First-principles data

Crystal, System, Method, Remark, 0 K thermochemical threshold energy [eV]
dissociative attachment process e + SbF5 → F + SbF4⁻ in the gas phase, -, r2SCAN-D4//ωB97X-D3(BJ), not checked against measurements, -0.32
gas-phase dissociative electron attachment e⁻ + GeCl3(OMe) → GeCl2(OMe) + Cl⁻, -, r2SCAN-D4//ωB97X-D3(BJ), not checked against measurements, 0.21
gas-phase dissociative electron attachment e⁻ + InMe3(C2H4) → InMe2(C2H4)⁻ + CH3, -, ωB97M-V//ωB97X-D3(BJ), not checked against measurements, 1.84
gas-phase DEA channel Si(CF3)Cl3 + e⁻ → SiCl3 + CF3⁻, -, ωB97M-V//ωB97X-D3(BJ), not checked against measurements, 1.88
the gas-phase dissociative ionization e⁻ + CHF=CH → C2H2⁺ + F + 2 e⁻, parent molecule: 2-fluorovinyl radical, B2GP-PLYP-D3(BJ)//ωB97X-D3(BJ), not checked against measurements, 13.11
gas-phase dissociative electron attachment e⁻ + SiMe3(NHMe) → SiMe3⁻ + NHMe, -, PBE0-D3(BJ)//ωB97X-D3(BJ), not checked against measurements, 3.41
gas-phase dissociative electron attachment e⁻ + AsH2(NMe2) → AsH(NMe2)⁻ + H, -, CCSD(T)//ωB97X-D3(BJ), not checked against measurements, 1.90
gas-phase dissociative ionization e⁻ + GaMe3(OH2) → GaMe2(OH2)⁺ + CH3 + 2 e⁻, -, r2SCAN-D4//ωB97X-D3(BJ), not checked against measurements, 8.20
dipolar dissociation (DD) channel e⁻ + SnH3(NCO) → H⁻ + [SnH2(NCO)]⁺ + e⁻ (gas phase), -, ωB97M-V//ωB97X-D3(BJ), not checked against measurements, 10.15
gas-phase ion-pair formation e⁻ + CH2SiMe3 → CH3Si(CH)(CH3)2⁺ (rearranged) + H⁻ + e⁻, parent molecule: trimethylsilylmethyl radical, PBE0-D3(BJ)//ωB97X-D3(BJ), not checked against measurements, 9.38
dissociation of an isolated GeH(SiH3) molecule into Ge(SiH3) and H⁻ upon capture of a free electron, -, CCSD(T)//ωB97X-D3(BJ), not checked against measurements, 2.18
gas-phase dissociative electron attachment e⁻ + MgH(NHMe) → MgH + NHMe⁻, -, r2SCAN-D4//ωB97X-D3(BJ), not checked against measurements, 2.66
the gas-phase dissociative electron attachment e⁻ + NiCp(allyl) → Ni(allyl)⁻ + Cp, -, ωB97M-V//ωB97X-D3(BJ), not checked against measurements, 3.18
dissociation of an isolated TaFCl4 molecule into TaCl4 and F⁻ upon capture of a free electron, -, PBE0-D3(BJ)//ωB97X-D3(BJ), not checked against measurements, 2.02
the gas-phase dissociative ionization e⁻ + AlMe2(acac) → AlMe(acac) + CH3⁺ + 2 e⁻, acac: acetylacetonato, B2GP-PLYP-D3(BJ)//ωB97X-D3(BJ), not checked against measurements, 13.47
the gas-phase dissociative electron attachment e⁻ + ZnMe(GeH3) → ZnMe⁻ + GeH3, -, r2SCAN-D4//ωB97X-D3(BJ), not checked against measurements, 2.07
gas-phase dissociative ionization e⁻ + Si(OMe)3(O2CH) → Si(OMe)2(O2CH) + OCH3⁺ (rearranged) + 2 e⁻, -, PBE0-D3(BJ)//ωB97X-D3(BJ), not checked against measurements, 12.10
electron-impact cracking of CF3OCF=CF2 gas to F⁺ + CF3OCFCF + 2e⁻, parent molecule: perfluoro(methyl vinyl ether), r2SCAN-D4//ωB97X-D3(BJ), -, 22.86
gas-phase dissociative ionization e⁻ + ZnMe(OCH2CF3) → Zn(OCH2CF3)⁺ (rearranged) + CH3 + 2 e⁻, -, r2SCAN-D4//ωB97X-D3(BJ), not checked against measurements, 11.44
the gas-phase dissociative electron attachment e⁻ + Hf(NEt2)3 → Hf(NEt2)2 + NEt2⁻, -, ωB97M-V//ωB97X-D3(BJ), not checked against measurements, 3.17
reaction HfCl3(OSiH3)(g) + e⁻ → HfCl3⁻(g) + SiH3O(g), -, r2SCAN-D4//ωB97X-D3(BJ), not checked against measurements, 4.82
dissociative attachment process e + Cl2O → Cl + ClO⁻ in the gas phase, -, r2SCAN-D4//ωB97X-D3(BJ), not checked against measurements, -0.73
ionizing collision of an electron with a free AlCl2(SH) molecule producing AlCl(SH) + Cl⁺ + 2e, -, CCSD(T)//ωB97X-D3(BJ), not checked against measurements, 17.88
gas-phase dissociative ionization e⁻ + Ni(CO)2(NCMe) → Ni(CO)(NCMe)⁺ + CO + 2 e⁻, NCMe: acetonitrile, ωB97M-V//ωB97X-D3(BJ), not checked against measurements; far from the other functionals; the double hybrid and the other functionals disagree, 7.00
ionizing collision of an electron with a free SiFCl2I molecule producing SiFClI + Cl⁺ + 2e, -, B2GP-PLYP-D3(BJ)//ωB97X-D3(BJ), not checked against measurements, 17.47
dissociative attachment process e + SiFCl → F + SiCl⁻ in the gas phase, -, ωB97M-V//ωB97X-D3(BJ), not checked against measurements, 5.30
dissociative attachment process e + MoI3 → I + MoI2⁻ in the gas phase, -, CCSD(T)//ωB97X-D3(BJ), not checked against measurements, -0.36
gas-phase ion-pair formation e⁻ + GaMe(CF3) → Ga(CF3)⁺ + CH3⁻ + e⁻, -, ωB97M-V//ωB97X-D3(BJ), not checked against measurements, 9.75
ionizing electron–GaH(NH2) collision producing GaH + NH2⁺ + 2e in the gas phase, -, PBE0-D3(BJ)//ωB97X-D3(BJ), not checked against measurements, 13.29
dissociative attachment process e + Si(O)HBr → O + SiHBr⁻ in the gas phase, -, r2SCAN-D4//ωB97X-D3(BJ), not checked against measurements, 4.67
gas-phase dissociative ionization e⁻ + CH2OMe → OCH3 + CH2⁺ + 2 e⁻, parent molecule: methoxymethyl radical, r2SCAN-D4//ωB97X-D3(BJ), not checked against measurements, 14.50
gas-phase ion-pair process e⁻ + SiCl(NH2)2 → SiCl(NH2)⁺ + NH2⁻ + e⁻, -, PBE0-D3(BJ)//ωB97X-D3(BJ), not checked against measurements, 10.88